Y$_{6}$TeO$_{12}$ in #148; DFT (r2SCAN); average partial charge on yttrium by Bader partitioning 2.24 e; average partial charge on tellurium by Bader partitioning 3.40 e; average partial charge on oxygen by Bader partitioning -1.40 e
La3NSe3 in C2/m; r2SCAN+rVV10; average partial charge on lanthanum by Bader partitioning 1.86 e; average partial charge on nitrogen by Bader partitioning -1.69 e; average partial charge on selenium by Bader partitioning -1.30 e
CrPd$_{3}$Cu in #15; DFT (r2SCAN); average partial charge on chromium by Bader partitioning 0.99 e; average partial charge on palladium by Bader partitioning -0.38 e; average partial charge on copper by Bader partitioning 0.14 e
Zr$_{2}$Nb$_{3}$W in #166; DFT (r2SCAN); average partial charge on zirconium by Bader partitioning 1.24 e; average partial charge on niobium by Bader partitioning -0.30 e; average partial charge on tungsten by Bader partitioning -1.58 e
PdGa$_{8}$ in #139; DFT (r2SCAN); average partial charge on palladium by Bader partitioning -0.57 e; average partial charge on gallium by Bader partitioning 0.07 e
ordered NaSe$_{0.75}$S$_{0.25}$ in #156; DFT (r2SCAN); average partial charge on sodium by Bader partitioning 0.86 e; average partial charge on selenium by Bader partitioning -0.82 e; average partial charge on sulfur by Bader partitioning -0.96 e
Ra$_{2}$GdOsO$_{6}$ in #225; DFT (r2SCAN); average partial charge on radium by Bader partitioning 1.61 e; average partial charge on gadolinium by Bader partitioning 2.10 e; average partial charge on osmium by Bader partitioning 2.32 e; average partial charge on oxygen by Bader partitioning -1.28 e
Zr3RhN in Cmcm; DFT (r2SCAN); average partial charge on zirconium by Bader partitioning 1.42 e; average partial charge on rhodium by Bader partitioning -2.31 e; average partial charge on nitrogen by Bader partitioning -1.95 e
Tb$_{2}$O(SeO$_{3}$)$_{2}$ in #138; DFT (r2SCAN); average partial charge on terbium by Bader partitioning 2.27 e; average partial charge on selenium by Bader partitioning 2.05 e; average partial charge on oxygen by Bader partitioning -1.23 e
Al$_{2}$Sn(BO$_{3}$)$_{2}$F$_{2}$ in #141; DFT (r2SCAN); average partial charge on aluminum by Bader partitioning 2.62 e; average partial charge on tin by Bader partitioning 1.44 e; average partial charge on boron by Bader partitioning 2.42 e; average partial charge on oxygen by Bader partitioning -1.62 e; average partial charge on fluorine by Bader partitioning -0.90 e
Hg$_{2}$Tl$_{7}$ in #164; DFT (r2SCAN); average partial charge on mercury by Bader partitioning -0.30 e; average partial charge on thallium by Bader partitioning 0.09 e
BaLa$_{2}$O$_{4}$ in #15; DFT (r2SCAN); average partial charge on barium by Bader partitioning 1.54 e; average partial charge on lanthanum by Bader partitioning 2.06 e; average partial charge on oxygen by Bader partitioning -1.42 e
Na$_{2}$AgCdBr$_{6}$ in #1; r2SCAN+rVV10; average partial charge on sodium by Bader partitioning 0.87 e; average partial charge on silver by Bader partitioning 0.68 e; average partial charge on cadmium by Bader partitioning 1.08 e; average partial charge on bromine by Bader partitioning -0.58 e
SrAuSi$_{3}$ in #107; DFT (r2SCAN); average partial charge on strontium by Bader partitioning 1.41 e; average partial charge on gold by Bader partitioning -1.35 e; average partial charge on silicon by Bader partitioning -0.02 e
Ca2Al3O6F in P-1; DFT (r2SCAN); average partial charge on calcium by Bader partitioning 1.66 e; average partial charge on aluminum by Bader partitioning 2.56 e; average partial charge on oxygen by Bader partitioning -1.69 e; average partial charge on fluorine by Bader partitioning -0.85 e
Sr$_{6}$Ag$_{5}$Ga in #71; DFT (r2SCAN); average partial charge on strontium by Bader partitioning 1.29 e; average partial charge on silver by Bader partitioning -1.24 e; average partial charge on gallium by Bader partitioning -1.51 e